At the HSE06 level, rhombohedral CdMgO2 (space group R-3m) (under biaxial strain of +2% in the (0001) plane) shows a calculated minimum direct band gap of 3.310 eV, a strain energy Es of 7.569 meV atom⁻¹ and a mean in-plane stress (negative in compression) of 5.495 GPa. At the B3PW91 level, AlVO4 (space group F-43m) shows a calculated minimum direct band gap of 5.535 eV.